compound & symmetry & theory & remark & result \\
\hline
PtRuP & No. 216 & SevenNet-l3i5 (machine-learned potential) & - & min. optical phonon freq. at Γ (imag. as negative) 150.7 1/cm \\
Os$_3$Ti$_2$Zr & No. 164 & DFT (PBEsol) & - & DOS near E$_F$ (about ±0.4 eV) 0.238 states/eV per atom; G$_H$ 122.8 GPa; modulus of elasticity (Hill average) 316.6 GPa; ω$_{max}$(Γ) of the simulation cell 281.8 1/cm; ΔE$_{mix}$ vs. Pm-3m TiOs and Pm-3m ZrOs 52.95 meV per atom; Poisson's ratio (Voigt–Reuss–Hill average) 0.289 \\
ScIn$_2$YO$_6$ & No. 1 & DFT (PBEsol) & - & static k value 14 \\
Cu2RuBr6 & R-3 & DFT (r2SCAN) & doubtful: it includes the strain energy of another functional's geometry & formation energy from the elements -0.5 eV atom⁻¹ \\
Cd$_2$GeSe$_4$ & No. 121 & DFT-LDA & - & atomic volume 27 Å^3/atom \\
Hg$_5$CdS$_2$Te$_4$ & No. 156 & Stillinger-Weber (force field) & - & incompressibility 49 GPa \\
A15 IrTi$_3$ & - & r²SCAN+SOC & - & formation energy from the elements -0.6 eV atom⁻¹ \\
Cu$_4$HfY & No. 123 & DFT (PBEsol) & - & ρ(300 K) 26 μΩ·cm \\